DFT results

With HSE06, we obtain for Zn3CdSeS2Te (Cm) a volume of 24 Å³ per atom.
Calculations on Au2SbAsS4 (P1) (-2% biaxial strain in the (010) plane) with r2SCAN yield a lowest optical phonon at the zone centre (negative if imaginary) of 36.00 cm⁻¹, a mean electronic relative permittivity of 8.290 and a long-wavelength refractive index (mean over directions) of 2.879.
With LDA+SOC, we obtain for tetragonal yttrium dicarbide (I4/mmm) a density of states within about 0.2 eV of the Fermi level of 0.264 states/eV per atom and a mean Fermi velocity of 9.130 10⁵ m/s.
Calculations on Cs2KInCl6 (R-3) with vdW-DF3-opt1 yield a mean electron effective mass of 0.57 electron masses.
With PBEsol, we obtain for Ga2Al3O8 (C2/m) (-1% biaxial strain in the (010) plane) a volume of 10 Å³ per atom.
Calculations on SnGe2SiS8 (P-4) with PBEsol yield a static dielectric constant of 9.
With PBEsol, we obtain for In3TePS (P3m1) a formation energy of -0.3 eV per atom.
Calculations on ZnNiO2 (Pmmm) with PBEsol+DMFT yield a largest lasting moment of a d shell in the paramagnet of 1.884 μB and a largest instantaneous moment of a d shell of 1.912 μB.
With HSE06, we obtain for Ca2AgGa (Fm-3m) an elastic constant C44 of 33.86 GPa, a Poisson's ratio (Hill average) of 0.259, a longitudinal speed of sound in a polycrystal of 3.997 km/s, a transverse speed of sound in a polycrystal of 2.278 km/s and an elastic Debye temperature of 256.1 K.
Calculations on ScLaPt2Al2 (P-3m1) (at 8 GPa) with MACE-MPA-0 (machine-learned potential) (remark: without LO-TO splitting) yield a highest zone-center phonon frequency of 333 cm⁻¹.
Calculations on Cr2MoRu (R-3m) with r2SCAN yield a volume of 13 Å³ per atom.
With HSE06, we obtain for LaRuNAs (P4/nmm) a bulk modulus of 162 GPa.
With PBEsol, we obtain for Sc2FeCuCo4C2 (I4/mmm) a formation energy of -0.2 eV per atom.
With PBEsol, we obtain for In2AlSb3 (P3m1) a formation energy of -0.1 eV per atom.
Calculations on InAl3As3N (Pm) with HSE06 yield a density of states within about 0.2 eV of the Fermi level of 0.052 states/eV per atom.
With HISS, we obtain for BaGa3Sn (I4mm) a calculated band gap of 0.0 eV.
With PBEsol+U+SOC, we obtain for LaZnSn2 (P4/nmm) (on the lattice of YZnSn2) a density of states within about 0.2 eV of the Fermi level of 0.386 states/eV per atom.
With r2SCAN, we obtain for MnGa4 (Im-3m) (+1% biaxial strain in the (001) plane) a volume of 18 Å³ per atom.
With PBE0-1/3+SOC, we obtain for KBrF2 (P6_3/mmc) a calculated band gap of 5.8 eV.
Calculations on Ag3Ga (P-6m2) with PBEsol yield a volume of 16 Å³ per atom.
With PBEsol, we obtain for RbAuSe2 (P4/mbm) a hole mass (harmonic mean over directions) of 4.201 m_e, a shear modulus (Hill average) of 11.34 GPa, a Young's modulus (Hill average) of 29.15 GPa, an elastic constant C11 of 28.34 GPa, an elastic constant C12 of 13.47 GPa and an elastic constant C13 of 12.85 GPa.
Calculations on V3Mo5 (P4/mmm) (-0.5% biaxial strain in the (001) plane) with PBEsol yield a volume of 14 Å³ per atom.
With SCAN0, we obtain for MgHfN2 (R-3m) (at 5 GPa) a calculated smallest direct gap of 4.530 eV.
Calculations on Ir3Zn (Cmmm) with PBEsol yield a lowest optical phonon at the zone centre (negative if imaginary) of 54.54 cm⁻¹, an electron-phonon coupling constant λ of 0.586 and an electrons' mean free path at 300 K of 4.548 nm.